DFT results

Q: What does PBEsol+D3 give for ordered ZnTe0.75Se0.25 (space group R-3m, no. 166) (remark: doubtful: it includes the strain energy of another functional's geometry)?
A: The ΔH_mix relative to ZnTe (R-3m) and ZnSe (R-3m) is 8.154 meV/atom.